Computed values

Compound, Symmetry, System, Functional, Remark, Result
TaZrC, P3m1, -, DFT (PBE), -, D(E) averaged from about 0.2 eV below to about 0.2 eV above EF 1.008 states/eV per atom; mean Fermi velocity ⟨vF⟩ 2.783 10⁵ m/s
LiBaF3, Pm-3m, under +4.5% shear between [110] and [001], DFT (PBEsol), -, E(ε) − E(0) 3.853 meV atom⁻¹; shear stress 2.216 GPa
MgH2, Pnma, -, DFT (PBEsol), -, theoretical bandgap 1.73 eV
KCuI3, P63/mmc, -, DFT (PBE), -, heat of formation -0.74 eV atom⁻¹
GeSn2Cu3O6, Pmm2, at 6 GPa, PBE+D3(BJ), -, atomic volume 12.4 Å³ per atom
Pd3Au, Pm-3m, at the lattice parameters of Ag3Au, EAM (force field), -, lowest optical-branch frequency at the BZ center (negative for an imaginary mode) 81.80 cm⁻¹
ordered K0.5Li0.5AuS, Amm2, -, r2SCAN+D3(BJ)-ATM, -, lowest optical-branch frequency at the BZ center (negative for an imaginary mode) -153.3 cm⁻¹
LiLaTi2O6, I-42m, at 3 GPa, DFT (PBE), -, theoretical minimum direct band gap 2.153 eV
Tm4NiGa6Sn6, Im-3m, -, DFT (PBE), -, atomic volume 21.9 Å³ per atom
PbSrTi2O6, P4mm, -, DFT (PBE), doubtful: it includes the strain energy of another functional's geometry, heat of formation -2.68 eV atom⁻¹
AuPdZn2, Fm-3m, -, DFT (PBEsol), -, atomic volume 14.5 Å³ per atom
Ru2P, Fm-3m, -, DFT (PBEsol), -, lowest optical-branch frequency at the BZ center (negative for an imaginary mode) 207.8 cm⁻¹
LiGaTi2O6, P4/mmm, -, r2SCAN meta-GGA, -, D(E) averaged from about 0.2 eV below to about 0.2 eV above EF 0.250 states/eV per atom
ordered Sn0.5Si0.5O2, Pmn21, -, DFT (PBEsol), -, a-axis length 2.963 Å; b-axis length 9.105 Å; length of lattice vector c 4.429 Å; crystal density 5.859 g/cm^3; ⟨dNN⟩ 1.861 Å; smallest first-neighbour distance of tin 2.004 Å
TiPdSi2, Pmc21, ε_biax = -0.5% in the (100) plane, DFT (PBEsol), -, longest Pd–X distance (X = first-shell neighbor) 2.737 Å; strain component in the direction normal to (100) 0.629 %
vacancy-ordered double perovskite Cs2TeCl6, Fm-3m, ε_biax = +2% in the (001) plane, DFT (PBEsol), -, effective mass of electrons 0.64 m0
BeSeO4, I-4, on the lattice of BeSO4, MACE-MPA-0 (machine-learned potential), -, bulk modulus B0 54 GPa
InGaAlAs3, Pmm2, -, PET-MAD-S 1.6+D3(BJ) (machine-learned potential), -, atomic volume 24.2 Å³ per atom
NiO, Fm-3m, ε_biax = -0.8% in the (110) plane, DFT (PBE), not the ground state, net magnetization 0.88 μB/atom
Ba2FeNbO6, P4/mmm, -, DFT (PBEsol), not the ground state, D(E) averaged from about 0.2 eV below to about 0.2 eV above EF 0.258 states/eV per atom; spin polarisation of the electronic states near the Fermi level -41.26 %; GH 88.68 GPa; Young's modulus (Voigt–Reuss–Hill average) 219.3 GPa; C11 309.5 GPa; C12 92.16 GPa
ordered GeS0.25Se0.25Te0.5, Pm, ε_biax = -0.5% in the (010) plane, DFT (PBEsol), -, atomic volume 23.6 Å³ per atom
ordered Al0.5In1.5O3, Cm, -, MACE-MPA-0 (machine-learned potential), -, lowest optical-branch frequency at the BZ center (negative for an imaginary mode) -85.25 cm⁻¹
ReMoO6, P4/mmm, +2% [100] uniaxial strain, r2SCAN meta-GGA, -, atomic volume 13.6 Å³ per atom
ordered Sn0.5Ge0.5O2, Pmn21, ε_biax = -1% in the (010) plane, rigid-ion Morse (force field), -, atomic volume 10.5 Å³ per atom